La<sub>2</sub>PbI<sub>2</sub> (No. 166), biaxial ε<sub>∥</sub> = +1%, (001) plane by rev-vdW-DF2 -> reciprocal of the direction-averaged inverse hole effective mass 0.611 mₑ, median optical transition energy 1.249 eV, strain-induced change in total energy 1.249 meV per atom, average in-plane stress (tensile positive) 0.508 GPa
Fe2TiO4 (Fd-3m) by DFT (r2SCAN) -> net magnetization 1.1 μ_B/atom; vs expt.: saturation moment per atom 0.0514 μB (spinel)
Pb<sub>2</sub>ZrSnO<sub>6</sub> (No. 6) by DFT (r2SCAN) -> formation energy -2.2 eV/atom
NbTiCo<sub>10</sub> (No. 149), at 1.5 GPa by DFT (r2SCAN) (remark: doubtful) -> density of states within about 0.4 eV of the Fermi energy 0.992 states/eV per atom, spin polarization near E<sub>F</sub> -59.53 %, largest local spin magnetic moment μ<sub>spin</sub> 1.661 Bohr magnetons
Sr<sub>2</sub>SbTaO<sub>6</sub> (No. 225), at 6 GPa by HSE06@PBE -> theoretical E<sub>g</sub> (direct) 2.154 eV
Li<sub>2</sub>HCl (No. 166) by HSE06@PBE -> theoretical E<sub>g</sub> (direct) 5.117 eV
Ta<sub>4</sub>IrRhCo<sub>2</sub> (No. 38) by DFT (r2SCAN) -> formation energy -0.3 eV/atom
Mg<sub>2</sub>C (No. 225), biaxial ε<sub>∥</sub> = -2.25%, (001) plane by hybrid DFT (HSE06) -> theoretical energy gap 1.4 eV
TiTa<sub>3</sub>Co<sub>7</sub>Cu (No. 156) by DFT-PBEsol -> density of states within about 0.4 eV of the Fermi energy 1.340 states/eV per atom, spin polarization near E<sub>F</sub> -8.50 %, largest local spin magnetic moment μ<sub>spin</sub> 0.792 Bohr magnetons
MgScNO (No. 57), at 6 GPa by DFT (r2SCAN) -> cell volume per atom 12 Å³/atom
Ta<sub>3</sub>MoW<sub>2</sub>C<sub>3</sub> (No. 156) by DFT (r2SCAN) -> bulk modulus 294 GPa
V<sub>2</sub>Ru (No. 139) by HSE12s (remark: without LO-TO splitting) -> highest phonon wavenumber at q = 0 (without LO–TO splitting) 406 1/cm